compound	symmetry	functional	result
NiAl2	No. 71	DFT (LDA)	formation energy -0.41 eV per atom
Al3GaPSb3	No. 38	PET-OMAD-S (machine-learned potential)	average volume per atom 26.7 Å³/atom